First-principles data

rock-salt sodium bromide (space group Fm-3m)
functional: PBE0
calculated E_gap: 5.97 eV
experiment: band gap = 7.5 eV (NaCl structure, approximate value)